DFT results

| formula | case | theory | remark | shortest Al_ads–Cl_surf bond distance [Å] | largest adsorption-induced change in Al-Cl bond length [Å] |
|---|---|---|---|---|---|
| AlMe2Cl adsorbed on Si0.5Ge0.5(100)-(2×1), with one Cl on each dimer atom | molecular adsorption, coverage 0.82 nm⁻² | r²SCAN+rVV10 | one random arrangement of the alloy; at best metastable, as a reacted form is lower in r2SCAN+rVV10 | 2.44 | 0.073 |
| AlCl3 adsorbate on Cl-modified α-cristobalite SiO2(101) (Cl: 4.9 nm⁻²) | molecular adsorption, coverage 0.61 nm⁻² | r²SCAN+rVV10 | - | 2.47 | 0.032 |